Computed values

compound	system	theory	mean Be bond length inside a domain [Å]	mean Be bond length at the domain wall [Å]	mean beryllium bond length at the transition state of the moving domain wall [Å]
180° ferroelectric domain wall lying in the (11-20) plane of wurtzite BeO	the armchair inversion boundary	r2SCAN+rVV10	1.643	1.635	1.630